AlGaAsSb [R3m] by PET-OMAD-S+D3(BJ) (machine-learned potential) => V/N 24.8 A^3/atom
ilmenite CdSnO3 [R-3], -1% biaxial strain in the (0001) plane by DFT (PBEsol) => V/N 12.9 A^3/atom
Fe7Ge4 [P-6m2], -1% biaxial strain in the (11-20) plane by CHGNet 0.3.0 (machine-learned potential) => V/N 12.9 A^3/atom
Al6TaTi [Cmmm], (010)-plane biaxial strain: +1.5% by r2SCAN meta-GGA => V/N 16.0 A^3/atom
Zn5Cd3S5Se3 [Cm], ε_[010] = +0.8%, uniaxial by SevenNet-0 (machine-learned potential) => V/N 23.7 A^3/atom
AlCo2Ta [P4/mmm], AFM, alternating (100) planes by DFT (PBEsol) => V/N 12.7 A^3/atom
AlIn2ScO6 [R3], (0001)-plane biaxial strain: +2.4% by MACE-MPA-0+D3(BJ) (machine-learned potential) => V/N 11.8 A^3/atom
Mo4STe7 [Cm] by rev-vdW-DF2 => V/N 24.5 A^3/atom
PtRh [P4/mmm], (110)-plane biaxial strain: -0.8% by optB88-vdW => V/N 14.9 A^3/atom
Ti4Si3Ge [Fmmm] by r2SCAN meta-GGA => V/N 14.8 A^3/atom
Zn3S2Se [I-4m2] by DFT (PBEsol) => V/N 20.2 A^3/atom
GeSi3C4 [P3m1] by LAK => V/N 10.9 A^3/atom